Al3VO6 [P2/c, no. 13] by r²SCAN+U -> maximum local magnetic moment 1.49 μ_B, magnetic polarization J 0.00 T, E(lowest non-FM order) − E(FM) -4 meV per magnetic atom
Hf3Si21N32 [P-6, no. 174] by r2SCAN -> magnetic moment per atom 0.00 μB/atom